Calculations on a slab model of the tetragonal ZrO2 (110) surface (P42/nmc, free-standing, 8 cation layers) (indexed on a 3.6 × 3.6 × 5.2 Å cell, with 2 H2O taken up on each face per 26 Å² cell) with r²SCAN+rVV10 (remark: not checked against measurements; the bare film is only metastable; sensitive to the arrangement of H) yield a change in ionization potential relative to the bare film (from the bulk VBM, averaged over both surfaces) of -2.05 eV.
With r²SCAN+rVV10, we obtain for a vacuum-separated Hf0.5Zr0.5O2 (011) slab containing 8 cation planes and constructed from the non-centrosymmetric orthorhombic structure (space group Pca2_1) (polar axis c, Hf and Zr in alternate planes, with 3 × (O replaced by 2 F) on each face per 37 Å² cell) (remark: not checked against measurements; the bare film is only metastable) a change in ionization potential relative to the bare film (from the bulk VBM, averaged over both surfaces) of 3.00 eV.
Calculations on a vacuum-separated HfO2 (100) slab containing 6 cation planes and constructed from the non-centrosymmetric orthorhombic structure (space group Pca2_1) (polar axis c, with 4 H2O taken up on each face per 25 Å² cell) with HSE06 on r²SCAN+rVV10 geometries (remark: not checked against measurements; the bare film is only metastable; some molecules are loosely bound and turn easily; sensitive to the arrangement of H) yield a change in ionization potential relative to the bare film (from the bulk VBM, averaged over both surfaces) of -2.40 eV.